* Mg2HfGeO6 in R3, R3-type order, 23% pairs of dissimilar atoms: AM05 (remark: doubtful: it includes the strain energy of another functional's geometry) energy relative to the R3 order with 46% unlike pairs 57.88 meV/atom